Computed values

| Compound | System | Functional | Remark | Ir 4f7/2 BE (vs. EF, one-point calibration to experiment) [eV] | Ir 4f7/2 binding energy shift relative to the substrate peak [eV] |
|---|---|---|---|---|---|
| Ir(111), with a quarter layer of O in fcc hollows (2×2) | surface Ir atom (bonded to 9 Ir, and to F of the adsorbate; 1.2 Å below the adsorbate-free surface's top heavy atom) beside adsorbed atomic F, coverage 0.98 per nm² | RPBE ΔSCF on r2SCAN+rVV10 geometries | its lab check passed, but had no case like this | 60.81 | 0.01 |